Simulation summary

Si diffusion via the O–Si⁴⁺–O path around site 22 of a rough SiO$_2$/Si(001) interface (∠Si–O–Si = 145°, 130°) by r2SCAN (VASP, on a learned potential's structure, repeats: 2x2x1) -> formation energy E$_f$ relative to the atom in bulk crystalline Si 4.63 eV